Computed values

W at the coincidence interface of Rh(111) with bcc Ta(110), one solute atom per 0.75 nm², matched at 6:5 surface cells, rotated by 19.5°, Ta strained by -0.4% and -2.4% by r²SCAN (remark: not checked against measurements; an idealized interface, with no sites tried inside the Ta; the host has moments that may be an artifact; the conductor would break within itself first) → ΔE_seg (free surface) for a solute moving from a bulk Rh substitutional site onto the Rh fracture surface, negative if bound -0.40 eV